Computed values

Q: What does GGA-PBE give for In₅AlP₆ [No. 6]?
A: The energy of formation is -0.29 eV/atom.